Calculated properties

* a free-standing (111) film of 5 cation layers cut from cubic P-43m ZrO2, at -6% biaxial strain, bare, held to its symmetry: one-shot HSE06 on r2SCAN+rVV10 orbitals and geometries (remark: not checked against measurements; includes the effect of the field from its faces' net charge; keeps its phase only while its symmetry is held) excess energy per surface area (mean of both faces, relative to the equally strained crystal) 0.614 J/m², energy relative to the bulk monoclinic (P21/c) phase without strain 437.6 meV per cation